Simulation summary

tetragonal BaVNiSb2 in I-4m2, tetragonal by DFT (r2SCAN) → average DOS within approximately ±0.4 eV of the Fermi level 0.584 states/eV per atom, spin polarization near the Fermi level 24.28 %, maximum local spin moment 2.042 μ_B